DFT results

Formula & Space group & System & Method & Remark & Result \\
\hline
Zr6Rh7Al16 & Fm-3m & Al and Rh on each other's sites, charge: 0 & r2SCAN & - & formation energy of a close antisite pair 1.42 eV \\
Hf$_3$SiO$_8$ & #121 & (001) surface plane, terminated by 2 O over HfSi, from the bulk band edges & r2SCAN & - & E$_{vac}$ − E$_{CBM}$ 2.88 eV \\
Ta$_5$B$_6$ & #65 & neutral Ta vacancy (VTa), Wyckoff 2a, (x, y, z) = (0, 0, 0), Ta-rich chemical potentials & r2SCAN & - & formation energy 2.46 eV \\
TlCaVO$_4$ & #11 & - & r²SCAN+rVV10 & - & theoretical direct gap E$_g$,dir with spin-orbit coupling included 4.00 eV \\
Mg$_4$SnSe$_6$ & #9 & vanadium at the Sn position & r²SCAN+rVV10 with HSE06 band edges & - & zero-phonon transition energy for electron capture by the q = +1 defect 1.45 eV; reorganization energy for electron capture by the q = +1 defect 0.40 eV; mean phonon energy ħω for electron capture at q = +1 27 meV; lower bound to the Huang-Rhys S factor for electron capture at a centre in charge state +1 14.5; classical electron capture barrier ΔE$_b$ (initial charge +1) 0.70 eV; PL peak position for radiative electron capture by the +1 charge state 1.05 eV \\
Ga1.75Co0.25O3 & C2/m & random alloy & r2SCAN & - & average sphere-integrated spin moment magnitude per Co atom 1.82 μB \\
Nd$_3$Pt$_7$Sb$_4$ & #12 & (001) surface plane, terminated by a half layer of Pt over Pt and NdPt & r2SCAN & - & work function Φ 4.01 eV \\
bavsiite (BaVSi$_2$O$_7$) & - & (103) surface plane, terminated by O over O, O and BaSiO & r²SCAN+U & - & sphere-integrated magnetic moment of the topmost vanadium atoms 0.73 μB \\
Ba$_2$Bi$_2$O$_7$ & #74 & native O interstitial (O$_{\mathrm{i}}$) & HSE06 & - & (2+/+) level relative to the valence band maximum 0.11 eV; (2+/+) level's depth below the conduction band minimum 1.32 eV; (+/0) level relative to the valence band maximum 0.99 eV; (+/0) level's depth below the conduction band minimum 0.44 eV \\
chalcopyrite cadmium silicon arsenide & - & Li at the Cd position (LiCd), at the chemical potential limit most favorable to the defect & r²SCAN with HSE06 band edges & - & defect formation energy ΔH$_D$,q (q = 0, E$_F$ = E$_V$) 0.76 eV; defect formation energy ΔH$_D$,q (q = -1, E$_F$ = E$_V$) 0.78 eV \\
Ag$_3$Hg$_2$In$_3$Te$_8$ & #81 & (110) surface plane, terminated by Ag$_2$In$_2$Te$_4$ over AgHg$_2$InTe$_4$, from the bulk band edges & HSE06 & - & E$_{vac}$ − E$_{CBM}$ 4.65 eV \\
MgCd$_3$Se$_4$ & #215 & Al at the Mg position (AlMg) & r²SCAN+rVV10 with HSE06 band edges & - & (+/0) level relative to the valence band maximum 2.01 eV; (+/0) level's depth below the conduction band minimum 0.02 eV \\
Ca3Ga2N4 & C2/c & (110) surface, ending in Ca over N & r2SCAN & - & surface energy γ 1.23 J/m2 \\
Y2CoMnO6 & P21/c & (10-1) surface, ending in O over O and O, from the bulk band edges & HSE06 & - & ionisation energy 6.15 eV \\
zinc-blende aluminum arsenide & #216 & antisite Al on the As sublattice (AlAs) & r²SCAN with HSE06 band edges & - & (−/2−) level relative to the valence band maximum 1.83 eV; (−/2−) level's depth below the conduction band minimum 0.27 eV \\
SrCaSe$_2$ & #129 & electron trapped by its own lattice distortion & r²SCAN+rVV10 & no self-trapped carrier was found & trapping energy E$_{trap}$ 0.00 eV \\